Calculated properties

Compound & Symmetry & System & Functional & Remark & Result \\
\hline
LaPd2GeSb & Cmme & - & r2SCAN & - & electronic density of states near the Fermi level (within about 0.4 eV) 0.413 states/eV per atom \\
Pt3SeTe5 & P31m & - & revTPSS & - & electronic density of states near the Fermi level (within about 0.4 eV) 0.371 states/eV per atom \\
hcp Ag & P63/mmc & Cu_Ag center, 1 of 36 replaced & HSE03 & - & electronic density of states near the Fermi level (within about 0.4 eV) 0.247 states/eV per atom \\
MgIrZn2 & I4/mmm & (100) face, d_slab = 5.7 Å & HSE06 & doubtful: it includes the strain energy of another functional's geometry & surface energy γ 1.5 J m-2 \\